First-principles data

formula	symmetry	system	theory	remark	lowest principal value of the migration dipole tensor, P_saddle − ⟨P_ground⟩ with the ground state averaged over its orientations (positive when it dilates the lattice) [eV]	intermediate principal value of the saddle-point elastic dipole tensor relative to the orientation-averaged ground state (positive = expansive) [eV]	maximum eigenvalue of the elastic dipole difference P_saddle − ⟨Pgs⟩, with ⟨ ⟩ the average over orientations (positive = expansive) [eV]
C	Fd-3m	W migration by the interstitial mechanism, path: the lowest for long-range travel, charge 0	DFT-PBEsol	a rival form or path lies close; the same calculation in r2SCAN missed its lab check	-34.0	22.1	36.1
ZrSiO4	I41/amd	Mg migration by the interstitial mechanism, path: the lowest for long-range travel along one line, charge +2	DFT-PBEsol	not checked against measurements	-0.8	2.2	3.5
CuAu-I ordered In₀.₅Ga₀.₅As	P4̄m2, no. 115	interstitial Cl diffusion, an ordered alloy, path: the lowest for long-range travel within one plane, charge +1	DFT-r2SCAN	a rival form or path lies close; not checked against measurements	-4.7	-1.4	8.9
zinc-blende GaAs	-	diffusion of the Zr_Ga-V_Ga complex, path: the lowest for long-range travel, charge -2	DFT-r2SCAN	a rival form or path lies close; this method missed its lab check	-0.3	3.7	8.4
diamond-cubic Ge	Fd-3m	Ni migration by the interstitial mechanism, path: the lowest for long-range travel, charge 0	DFT-HSE06	an unconfirmed saddle; the same calculation in r2SCAN missed its lab check	-2.3	-0.7	-0.3
sapphire (Al₂O₃)	-	diffusion of the Hf_Al-V_Al complex, path: the lowest for long-range travel within one plane, charge -2	DFT-PBEsol	not checked against measurements	-0.7	2.4	18.7
wurtzite ZnO	P6₃mc, no. 186	interstitial Li diffusion, path: the lowest for long-range travel along one line, charge +1	DFT-r2SCAN	a rival form or path lies close; not checked against measurements	-0.9	2.1	2.1
monoclinic HfO₂	-	interstitial Mg diffusion, path: the lowest for long-range travel within one plane, charge +2	DFT-HSE06	a rival form or path lies close; not checked against measurements	7.9	16.2	21.2